Relaxed structures from a DFT study of the aqueous cleavage of the Ti-O bond of Ti(OH)3-OTi(OH)3 (a cluster model of TiO2) by acid hydrolysis with H3O⁺; 3 further explicit waters, hydrolysis

They can include metastable forms and fragments. Learned potentials proposed many of the starting structures.

The products' complex (15 H, 11 O and 2 Ti atoms, charge +1, singlet), relaxed in B3LYP-D4 in a continuum of water:
28
pbc="F F F"
O 0.715 -3.048 -1.086
Ti -0.322 -1.191 -1.731
O -0.853 -1.334 0.32
O -1.766 -2.222 -2.163
O 1.447 -0.376 -0.846
Ti 0.024 1.846 2.024
O -1.086 0.499 -1.792
O -1.528 0.84 1.666
O 0 3.657 2.307
O 0.585 -1.259 -3.306
O 0.247 1.347 3.755
O 1.593 1.078 1.332
O -0.314 2.382 -0.082
H 1.684 -2.99 -1.041
H -1.11 -0.501 0.819
H -2.453 -2.442 -1.513
H -2.045 0.588 -1.912
H 1.474 0.173 -0.003
H -2.008 0.497 2.436
H 1.331 -1.84 -3.521
H -0.295 4.298 1.642
H 0.326 0.46 4.14
H 2.088 0.013 -1.46
H 0.518 -3.835 -1.619
H -0.289 -1.863 0.905
H 2.214 0.683 1.965
H 0.406 2.871 -0.509
H -0.585 1.667 -0.726

The reactants' complex (15 H, 11 O and 2 Ti atoms, charge +1, singlet), relaxed in B3LYP-D4 in a continuum of water:
28
pbc="F F F"
O 2.442 0.011 -0.645
Ti 1.254 -0.888 0.375
O 1.959 -2.56 0.341
O -0.187 -1.537 1.897
O -0.174 -1.008 -0.8
Ti -1.425 -0.327 -1.857
O -2.841 0.162 -0.773
O -1.997 -1.489 -3.12
O 0.557 1.039 1.074
O 2.411 -0.591 2.219
O -0.719 1.178 -2.667
O -1.992 0.446 1.762
O 1.173 2.401 -1.171
H 2.233 0.915 -0.978
H 1.717 -3.316 0.898
H 0.185 -1.617 2.789
H -3.757 0.246 -1.084
H -1.705 -2.404 -3.259
H -0.39 1.05 1.357
H -2.465 0.383 0.893
H 2.5 0.336 2.497
H 3.309 -0.961 2.211
H -1.03 1.522 -3.519
H 0.673 1.724 0.369
H -2.622 0.795 2.41
H -0.969 -0.929 1.977
H 1.379 3.322 -1.388
H 0.481 2.098 -1.811

The reactants' complex (15 H, 11 O and 2 Ti atoms, charge +1, singlet), relaxed in B3LYP-D4 in a continuum of water:
28
pbc="F F F"
O 2.072 1.149 -1.054
Ti 1.775 0.15 0.515
O 3.103 -0.933 1.197
O -2.053 -1.854 0.151
O 0.661 -0.979 -0.259
Ti -0.899 -0.982 -1.347
O -1.549 0.927 -0.152
O -0.765 -2.306 -2.311
O 0.467 0.827 1.719
O -1.283 -1.113 2.528
O 0.046 0.474 -2.552
O -2.714 -0.344 -2.306
O 3.138 1.763 1.415
H 2.699 1.886 -1.114
H 3.027 -1.898 1.127
H -2.144 -2.819 0.131
H -2.444 0.926 0.22
H 2.81 2.677 1.396
H -0.939 1.05 0.614
H -2.903 -0.692 -3.193
H -1.986 -0.707 3.058
H -0.643 -0.383 2.332
H 0.283 0.203 -3.453
H 0.713 1.529 2.341
H -2.963 0.595 -2.316
H -1.808 -1.589 1.1
H 3.415 1.606 2.332
H 0.881 0.838 -2.119
